Crystal; Space group; System; Method; Remark; Result
HfPd8; I4/mmm; -; r²SCAN+SOC; -; average volume per atom 15 Å^3/atom
Pt2PdSe6; P-31m, trigonal; P-31m order with 33% unlike pairs; r²SCAN+D3(BJ); -; average volume per atom 20 Å^3/atom
ordered ZnS0.5Se0.5; Cm, monoclinic; +0.5% uniaxial strain along [100]; DFT (PBEsol); -; calculated Eg^dir 1.571 eV
Pb2YNbO6; C2/m; +1.6% biaxial strain in the (001) plane; PET-OMat-S (machine-learned potential); -; average volume per atom 15 Å^3/atom
M'-type lutetium tantalate; -; +1.5% biaxial strain in the (010) plane; DFT (PBEsol); -; me* 1.90 m0
CsKS; Pnma, orthorhombic; -; DFT (PBEsol); -; bulk modulus B 20 GPa
distrontium ruthenate (Sr2RuO4); I4/mmm, tetragonal; at 15 GPa; HSEsol; -; calculated energy band gap 0.0 eV
CuGeOS; P4/nmm, tetragonal; -; PBEsol+SOC; -; near-Fermi-level density of states (DOS, window half-width ≈ 0.2 eV) 0.347 states/eV per atom
PbMgSe2; P4/mmm; -; optB88-vdW; -; calculated energy band gap 0.0 eV
ordered Ta0.5Nb0.5N; Pc, monoclinic; -; DFT (PBEsol); -; formation energy from the elements -1.3 eV per atom
stannite copper zinc silicon sulfide; I-42m, tetragonal; -; hybrid DFT (HSE06); -; formation energy from the elements -0.7 eV per atom
VHg2; I4/mmm; -; DFT (PBEsol); -; average volume per atom 18 Å^3/atom
Li6H2ClF3; Cm, monoclinic; -; DFT (r2SCAN); -; me* 0.72 m0
A15 Cr3Rh; Pm-3n, cubic; -1% biaxial strain in the (001) plane; DFT (r2SCAN); -; average volume per atom 12 Å^3/atom
AgP3O8; C2/m, monoclinic; -; hybrid DFT (HSE06); -; "calculated Eg^dir 5.182 eV; median optical excitation energy 14.68 eV"
ordered FeIr2Ga0.5Al0.5; P4/mmm, tetragonal; -; r²SCAN+rVV10; -; average volume per atom 13 Å^3/atom
uranium borocarbide (UBC); Cmcm, orthorhombic; +2.4% biaxial strain in the (001) plane; DFT (PBEsol); without LO-TO splitting; top zone-centre optical mode 917 cm^-1
LiNbPt2; P4/mmm; -; PET-OMAD-S (machine-learned potential); without LO-TO splitting; top zone-centre optical mode 450 cm^-1
Zr2PdAu3; P4mm, tetragonal; -; hybrid DFT (HSE06); -; near-Fermi-level density of states (DOS, window half-width ≈ 0.2 eV) 0.247 states/eV per atom
In2Se3S2; Cm, monoclinic; -; DFT (PBEsol); -; θD from elastic constants 205.1 K
Lu4SiSe3; I4/mmm, tetragonal; on the lattice of Y4SiSe3; DFT (r2SCAN); -; near-Fermi-level density of states (DOS, window half-width ≈ 0.2 eV) 0.317 states/eV per atom
C15 Laves phase TaV2; -; -; PBEsol+DMFT; -; "largest long-lived d-shell local moment in the paramagnetic state 0.219 μ_B; largest equal-time local magnetic moment of any d shell 1.870 μ_B; QP mass enhancement 1.166"
Nb2AuC; P63/mmc; +3% biaxial strain in the (11-20) plane; DFT (r2SCAN); -; lattice strain perpendicular to the (11-20) planes -2.567 %
ordered Sr0.5Ca0.5Y2O4; F-43m, cubic; -; MS1; -; average volume per atom 16 Å^3/atom